First-principles data

crystal  space group  theory  result
Rh2RuIrSe8  P2/m  r²SCAN  ρλ product along the least favorable axis 19.7 ×10⁻¹⁶ Ω m²
Sr3Rh4Cu2  C2/m  r²SCAN  ρλ product along the least favorable axis 159 ×10⁻¹⁶ Ω m²
ScZr11  P6/mmm  r²SCAN  ρλ product along the least favorable axis 23.8 ×10⁻¹⁶ Ω m²
Mg3PtAg2  P4/mmm  r²SCAN  ρλ product along the least favorable axis 12.8 ×10⁻¹⁶ Ω m²
Fe2Co3Pt2  C2/m  r²SCAN  ρλ product along the least favorable axis 14.3 ×10⁻¹⁶ Ω m²; transport spin polarization P_t 62 %
SrCuAuSi2  I-4m2  r²SCAN  ρλ product along the least favorable axis 15.5 ×10⁻¹⁶ Ω m²
ScZrFe2Ge2C  Cm  r²SCAN  ρλ product along the least favorable axis 33.4 ×10⁻¹⁶ Ω m²
CoRuRh2Ir4  P2/m  r²SCAN  ρλ product along the least favorable axis 11.1 ×10⁻¹⁶ Ω m²
Co3Si  I4/mcm  r²SCAN  ρλ product along the least favorable axis 18.2 ×10⁻¹⁶ Ω m²; transport spin polarization P_t -6 %
EuAgP  P63/mmc  r²SCAN  ρλ product along the least favorable axis 386 ×10⁻¹⁶ Ω m²; transport spin polarization P_t 100 %
ScHfZrRh  P4mm  r²SCAN  ρλ product along the least favorable axis 17.6 ×10⁻¹⁶ Ω m²; transport spin polarization P_t 16 %
YbAgGa2  Pnma  r²SCAN  ρλ product along the least favorable axis 37.5 ×10⁻¹⁶ Ω m²
YScPdZn  P4mm  r²SCAN  ρλ product along the least favorable axis 16.5 ×10⁻¹⁶ Ω m²
MnFeP2  P21/m  r²SCAN  ρλ product along the least favorable axis 49.3 ×10⁻¹⁶ Ω m²
Sc2Zr3In3  Pmmm  r²SCAN  ρλ product along the least favorable axis 32.0 ×10⁻¹⁶ Ω m²
Y2ScGa6  P6/mmm  r²SCAN  ρλ product along the least favorable axis 18.6 ×10⁻¹⁶ Ω m²
AgTe2Se  I4mm  r²SCAN+rVV10  ρλ product along the least favorable axis 38.9 ×10⁻¹⁶ Ω m²
Sr3Zn2Al2  Pbcm  r²SCAN  ρλ product along the least favorable axis 137 ×10⁻¹⁶ Ω m²
Ba2Pd7Al12  P-6  r²SCAN  ρλ product along the least favorable axis 41.8 ×10⁻¹⁶ Ω m²
La3Y  Cmmm  r²SCAN  ρλ product along the least favorable axis 15.0 ×10⁻¹⁶ Ω m²
AgInGaSn  Pmm2  r²SCAN  ρλ product along the least favorable axis 11.0 ×10⁻¹⁶ Ω m²
Sc4Ga2O  P21/m  r²SCAN  ρλ product along the least favorable axis 109 ×10⁻¹⁶ Ω m²
CaZrIr2Al  I-4m2  r²SCAN  ρλ product along the least favorable axis 21.2 ×10⁻¹⁶ Ω m²
NiRh2Cu  P4mm  r²SCAN  ρλ product along the least favorable axis 9.06 ×10⁻¹⁶ Ω m²; transport spin polarization P_t -8 %